DFT results

Formula	experimental value	Functional	Remark	Result
ZrGe2 on GaN(0001)	-	r²SCAN with HSE06 band edges	this method failed its lab check	electron barrier 0.78 eV; hole barrier 2.37 eV
Fd-3m Pd13Te3(111) on P63mc BeO(10-10)	-	r²SCAN+rVV10 with HSE06 band edges	this method failed a lab check: a barrier's change between two metals on one substrate	electron barrier 5.51 eV; hole barrier 4.09 eV
Ni3Sn4 contact to InP(100)	-	r²SCAN with HSE06 band edges	this method failed its lab check	electron barrier 0.40 eV; hole barrier 0.93 eV
Fm-3m PtIn2(110) on Pnma AlO2H(100)	-	r²SCAN+rVV10 with HSE06 band edges	this method failed a lab check: a barrier's change between two metals on one substrate	electron barrier 4.03 eV; hole barrier 3.82 eV
cubic Fe(110)/cubic Sc2O3(110)	-	r²SCAN+rVV10 with HSE06 band edges	this method failed a lab check: a barrier's change between two metals on one substrate	electron barrier 1.85 eV; hole barrier 3.83 eV
NbAu2 on β-Ga2O3(100)	-	r²SCAN with HSE06 band edges	this method failed its lab check	electron barrier 0.73 eV; hole barrier 3.46 eV
Au2Ga contact to AlSb(001)	-	r²SCAN with HSE06 band edges	this method failed its lab check	electron barrier 1.12 eV; hole barrier 0.46 eV
HfIr3 contact to AlGaN2(0001)	-	r²SCAN with HSE06 band edges	this method failed its lab check	electron barrier 0.70 eV; hole barrier 3.49 eV
RuB2 contact to InGaP2(110)	-	r²SCAN with HSE06 band edges	this method failed its lab check	electron barrier 0.72 eV; hole barrier 1.01 eV
fluorite-type NiSi2(110)/SiC(110) (F-43m)	NiSi2 on SiC (6H): Schottky barrier for electrons 0.4 eV (300 K, n-type, I-V)	r²SCAN+rVV10 with HSE06 band edges	this method failed a lab check: a barrier's change between two metals on one substrate	electron barrier 0.73 eV; hole barrier 1.50 eV
interface between amorphous Sc0.8Ga0.2O1.5 and GaN	-	r²SCAN with hybrid band edges	a learned potential made the glass; this method failed a lab check: barrier for electrons	electron barrier 1.533 eV
CsCl-type PrHg(110)/cubic SiGe(110)	-	r²SCAN+rVV10 with HSE06 band edges	this method failed a lab check: a barrier's change between two metals on one substrate; 4f levels left out	electron barrier 0.68 eV; hole barrier 0.33 eV
monolayer MoS2 on AuAl2(111)	-	r²SCAN+rVV10 with HSE06 band edges	this method failed a lab check: a barrier's change between two contacts, against spectra	electron barrier 0.493 eV; hole barrier 1.585 eV
CuAl2 on Si(111)	-	r²SCAN with HSE06 band edges	this method failed its lab check	electron barrier 0.62 eV; hole barrier 0.50 eV
VPt2 contact to AlN(10-10)	-	r²SCAN with HSE06 band edges	this method failed its lab check	electron barrier 2.84 eV; hole barrier 2.76 eV
FeB4 contact to InAlP2(001)	-	r²SCAN with HSE06 band edges	this method failed its lab check	electron barrier 1.11 eV; hole barrier 1.13 eV
α-Ga(001)/hexagonal Sr3GaN3(0001)	-	r²SCAN+rVV10 with HSE06 band edges	this method failed a lab check: a barrier's change between two metals on one substrate	electron barrier -0.48 eV; hole barrier 1.90 eV
MgY on AlN(10-10)	-	r²SCAN with HSE06 band edges	this method failed its lab check	electron barrier 2.35 eV; hole barrier 3.26 eV
Ru2B3 contact to Si(100)	-	r²SCAN with HSE06 band edges	this method failed its lab check	electron barrier 0.53 eV; hole barrier 0.59 eV
ZrSi2 contact to Si(100), with interfacial La	-	r²SCAN with HSE06 band edges	this method failed its lab check	electron barrier 0.32 eV; hole barrier 0.79 eV
Rh2Sn contact to diamond(100)	-	r²SCAN with HSE06 band edges	this method failed its lab check	electron barrier 4.41 eV; hole barrier 0.89 eV
monolayer HfS2 on IrO2(110)	-	r²SCAN+rVV10 with HSE06 band edges	this method failed a lab check: a barrier's change between two contacts, against spectra	electron barrier 0.965 eV; hole barrier 1.088 eV
CaSn3 on diamond(001)	-	r²SCAN with HSE06 band edges	this method failed its lab check	electron barrier 4.49 eV; hole barrier 0.81 eV
ScAg4 contact to AlGaN2(0001)	-	r²SCAN with HSE06 band edges	this method failed its lab check	electron barrier 2.16 eV; hole barrier 2.02 eV
hexagonal Ti(10-11)/orthorhombic GeS(100)	-	r²SCAN+rVV10 with HSE06 band edges	this method failed a lab check: a barrier's change between two metals on one substrate	electron barrier 1.21 eV; hole barrier 0.48 eV
Pa-3 CuS2(100) on P-3m1 CaZn2As2(10-11)	-	r²SCAN+rVV10 with HSE06 band edges	this method failed a lab check: a barrier's change between two metals on one substrate	electron barrier 1.45 eV; hole barrier -0.24 eV
Pnma ZrGe(001) on P4/nmm LaOF(101)	-	r²SCAN+rVV10 with HSE06 band edges	this method failed a lab check: a barrier's change between two metals on one substrate	electron barrier 2.64 eV; hole barrier 3.75 eV
LaPt5 contact to Ga2AsSb(110)	-	r²SCAN with HSE06 band edges	this method failed its lab check	electron barrier 0.25 eV; hole barrier 0.16 eV
R32 Ni3Se2(10-11) on I41/amd ZrSiO4(110)	-	r²SCAN+rVV10 with HSE06 band edges	this method failed a lab check: a barrier's change between two metals on one substrate	electron barrier 1.85 eV; hole barrier 4.64 eV
CoSi contact to Si(110), with interfacial Y	-	r²SCAN with HSE06 band edges	this method failed its lab check	electron barrier 0.26 eV; hole barrier 0.86 eV
amorphous Sc2O3 on InGaAs2	-	r²SCAN with hybrid band edges	a learned potential made the glass; this method failed its lab check	electron barrier 2.674 eV; hole barrier 2.582 eV
Fe(110) on Ca-ended CaZrO3(010) (orthorhombic perovskite structure)	-	r²SCAN+rVV10 with HSE06 band edges	-	electron barrier 1.73 eV